formula; system; method; remark; alloy formation energy referenced to the corresponding GaSe and GaTe sheets [meV per atom]
ordered GaTe₀.₅Se₀.₅; atomically thin sheet; GGA-PBEsol; doubtful: the cell and its end members may not have kept one structure; 8.514
Ga₆TeSe₅; atomically thin sheet; CHGNet 0.3.0 (machine-learned potential); doubtful: the cell and its end members may not have kept one structure; 6.146